DFT results

We ran DFT (PBE) on In1 O3 Sc1 in R3c and found that its average electron effective mass is 0.40 m_0.
We ran LDA+U on rhodochrosite (MnCO3) (-1.5% biaxial strain in (10-10), no Poisson relaxation) and found that its average electron effective mass is 1.21 m_0.
When Cd2 Mg1 O6 Zn3 in C222 (+1% biaxial strain in (010), no Poisson relaxation) is calculated with DFT (PBE), the average electron effective mass is 0.12 m_0.
When Al2 Ga1 In3 N6 in P3m1 (uniaxially strained by -1% along [0001]) is calculated with DFT (PBEsol) (remark: doubtful: the gap is so narrow that the bands may be inverted), the average electron effective mass is 0.10 m_0.
When In2Ga4P5As in Cm is calculated with revPBE, the average electron effective mass is 0.12 m_0.
We ran RPBE on Ga2 Se3 in P6_122 and found that its average electron effective mass is 0.15 m_0.
When GeZrO4 in Cmmm is calculated with PBE+U, the average electron effective mass is 0.32 m_0.
When ScGaN2 in P3m1 is calculated with WC, the average electron effective mass is 0.21 m_0.
When SiO2 (amorphous) is measured, the electron mass is 0.5 m_e (film, tunnelling effective mass, thermally grown thin oxide, Fowler-Nordheim tunnelling). When β-quartz SiO2 (uniaxially strained by +3% along [1-100]) is calculated with GLLB-SC, the average electron effective mass is 0.57 m_0.
When ZrSi5N8 in Pm is calculated with DFT (PBE), the average electron effective mass is 1.15 m_0.
When Cd4SbB3O10 in Cm is calculated with PBE+D3, the average electron effective mass is 1.03 m_0.
We ran rev-vdW-DF2 on Mo4 S1 Se7 in Pm (uniaxially strained by -1.2% along [100]) (remark: doubtful) and found that its average electron effective mass is 0.58 m_0.
When Mg1 S1 in P6_3mc is calculated with DFT (PBE), the average electron effective mass is 0.26 m_0.
When Mn1 O3 Zr1 in R-3 (constrained to the MnTiO3 lattice) is calculated with DFT (PBE) (remark: doubtful), the average electron effective mass is 1.66 m_0.
When MgCd2ZnS4 in P3m1 (+1.6% uniaxial strain along [11-20], other dimensions held) is calculated with DFT (PBEsol), the average electron effective mass is 0.16 m_0.
We ran DFT (r2SCAN) on Pb1 S4 Sn1 in P3m1 and found that its average electron effective mass is 0.41 m_0.
When Ge1 O7 Si1 Y2 in Cm (uniaxially strained by +2% along [001]) is calculated with WC, the average electron effective mass is 0.47 m_0.
When Mg1 Se2 Zn1 in P3m1 (+2.25% strain along [11-20], no Poisson relaxation) is calculated with DFT (PBE), the average electron effective mass is 0.13 m_0.
We ran DFT (PBEsol) on Al1 In1 O3 in P6_3/mmc and found that its average electron effective mass is 0.27 m_0.
We ran DFT (PBEsol) on a sheet of Mo2S3Te (+3% biaxial strain in its plane) and found that its average electron effective mass is 0.43 m_0.
We ran DFT (PBE) on Br6 Pb1 Rb2 Sr1 in P2_1/c (uniaxially strained by -3.6% along [100]) and found that its average electron effective mass is 0.38 m_0.
We ran DFT (PBEsol) on cubic CsGeBr3 in Pm-3m and found that its average electron effective mass is 0.08 m_0.
We ran PBE+U on As1 Cd1 O6 V1 in P-1 and found that its average electron effective mass is 2.18 m_0.
When Al3 As2 Sb1 in Imm2 is calculated with DFT (LDA), the average electron effective mass is 0.33 m_0.